{"formula": "bcc Mo", "xc": "DFT (r2SCAN)", "logarithmic average phonon frequency ω_log [meV]": 23, "coupling-weighted RMS phonon energy [meV]": 24, "product λ⟨ω²⟩ of electron-phonon coupling strength and mean-square phonon energy [meV²]": 240, "phonon energy ħω where cumulative λ(ω) reaches λ/2 [meV]": 23, "phonon cutoff energy [meV]": 33}